DFT results

Ag3 Na1 O12 Ti4 (No. 204) was studied in r2SCAN, where its enthalpy of formation equals -2.16 eV atom⁻¹. Within r2SCAN+rVV10, Gd1 O1 (No. 166) is found to have a volume per atom of 18.8 Å³/atom. Ag2 As3 Sr3 (No. 63) was studied in r2SCAN, where its enthalpy of formation equals -0.96 eV atom⁻¹. Within r2SCAN+rVV10, Ba3 O13 Rb2 Rh1 Ta3 (No. 63) is found to have a shear modulus of 65 GPa and a modulus of elasticity in tension of 166 GPa. the antiperovskite Ni$_3$InN (100) surface was studied in RPBE, where its O adsorption energy (RPBE) equals 0.97 eV, its RPBE-calculated adsorption energy E$_{ads}$ for CO equals -1.24 eV and its RPBE ΔΔE_ads (O − CO) equals 2.21 eV. Within r2SCAN, Gd1 O12 Sc2 Y2 Zr1 (No. 8) is found to have a computed bandgap energy of 3.65 eV. Within r2SCAN, Hf1 La1 O6 Ta1 (No. 33) is found to have a bulk modulus K of 171 GPa. columbite-type MgV2O6 (Pbcn) was studied in r2SCAN, where its net magnetic moment μ equals 0.00 μB/atom. Within r2SCAN+rVV10, Na1 Sb1 Te2 (No. 227) (remark: without LO-TO splitting) is found to have a highest optical phonon frequency at Γ of 164 cm^-1. Within rev-vdW-DF2, Ba2 Ca1 Cu2 Si2 (No. 166) is found to have an enthalpy of formation of -0.35 eV atom⁻¹. Within PBEsol, B1 Be3 Cu2 (No. 166) is found to have a bulk modulus K of 174 GPa. Within r2SCAN, the Al4 Fe5 Ni1 (0001) surface (No. 160) is found to have a surface energy σ of 2.09 J/m2. Al1 Bi2 O12 Sr4 Y1 (No. 14) was studied in r2SCAN+rVV10, where its enthalpy of formation equals -2.62 eV atom⁻¹. the B1 Pt3 (0001) surface (No. 182) was studied in RPBE, where its electron work function equals 5.41 eV. Within r2SCAN, the Cu1 Ga3 Ni1 (01-12) surface (No. 156) (spin-unpolarized) is found to have a surface energy σ of 1.19 J/m2. Within r2SCAN, Fe5 Mn1 Sn6 Tm1 (No. 35) is found to have a density ρ of 8.78 g cm⁻³, an E$_{hull}$ (compound itself excluded from the hull) of 40 meV atom⁻¹ and a total DOS at the Fermi energy of 0.36 per eV per atom. Within r2SCAN, As2 Cs3 Er1 (No. 72) (elements: metals) (remark: another defect is cheaper) is found to have a minimum site-exchange energy of two unlike atoms of 3.49 eV. Within HSE06, S5 Se1 Si3 (No. 12) is found to have a computed minimum direct energy gap of 3.22 eV and a computed SOC-corrected band gap of 3.19 eV. Within r2SCAN+rVV10, B7 Ir4 Li1 N7 Na1 Pb1 Pt2 Te12 (No. 143) is found to have a density ρ of 7.44 g cm⁻³, an E$_{hull}$ (compound itself excluded from the hull) of 91 meV atom⁻¹ and an E$_{coh}$ per atom of 5.23 eV atom⁻¹. The (0001) surface of Cu2Al (P6122) was studied in r2SCAN, where its surface energy σ equals 1.34 J/m2. Within r2SCAN+rVV10, Al2 As1 O8 Sb1 (No. 3) is found to have a bulk modulus K of 238 GPa. Within r2SCAN, Cu3 P1 S2 Se2 (No. 5) is found to have an enthalpy of formation of -0.28 eV atom⁻¹. Within r2SCAN+U+rVV10, the Co5 Na2 O10 (001) surface (No. 2) is found to have an ionization potential of 3.51 eV. the B3 C1 K1 N2 (100) surface (No. 38) was studied in r2SCAN, where its surface energy σ equals 0.49 J/m2.